r2SCAN predicts that monoclinic O4 Sn3 (space group P2$_{1}$/c, monoclinic) has a net magnetic moment of 0.0 μB/atom.
PBEsol gives cubic Li1 Pt1 Sn1 Y1 (space group F$\bar{4}$3m, cubic) a net magnetic moment of 0.0 μB/atom.